Calculations on a V_As–F complex near the interface of Al2O3 with Ga-terminated GaAs(001) (1.7 Å into the GaAs from interface 1, the upper cation-terminated (001) face of GaAs against Al2O3) with HSE06 hybrid DFT (remark: one site in one model; its depth differs with its charge; this method missed its lab check) yield a Fermi contact coupling of 69Ga at the atom carrying the most spin, charge state -1 of 2416.0 MHz.

With HSE06 hybrid DFT, we obtain for a Ga dangling bond (backed by three N) with added Cl near the interface of SiO2 on the polar faces of GaN (0.6 Å into the GaN from interface 1, the Ga face, (0001), of GaN against SiO2) (remark: one site in one model; the passivant doesn't stay bonded at the defect; the defect moves or rebonds away from this site; this method missed its lab check) a Fermi contact coupling of 69Ga at the atom carrying the most spin, charge state -1 of 3517.9 MHz.

Calculations on an N vacancy with added H near the interface of Al2O3 on Al0.25Ga0.75N(0001) (1.5 Å into the Al0.25Ga0.75N from interface 1, the Ga face, (0001), of Al0.25Ga0.75N against Al2O3) with HSE06 hybrid DFT (remark: one site in one model; this method missed its lab check) yield a Fermi contact coupling of 69Ga at the atom carrying the most spin, charge state +1 of 876.5 MHz.